Task: estimate the r2SCAN result for LiThTeF3 (space group P-6m2).
Answer: density 6.49 g/cm³, energy above competing phases 183 meV/atom and cohesive energy 5.16 eV/atom

Task: estimate the HSE06 result for γ-tellurium dioxide.
Answer: net magnetic moment 0.00 μB/atom

Task: estimate the r2SCAN result for AgMgInI6 (space group R3).
Answer: density-of-states mass of the electrons 6.40 mₑ, electron mass in the lightest direction 1.41 mₑ, electron mass in the heaviest direction 9.38 mₑ, electrons' distance to the next band at their edge 2.33 eV, density-of-states mass of the holes in r2SCAN 11.01 mₑ and hole mass in the lightest direction 2.62 mₑ

Task: estimate the HSE06 result for monoclinic AsOBr (space group P2_1).
Answer: theoretical least direct gap 2.82 eV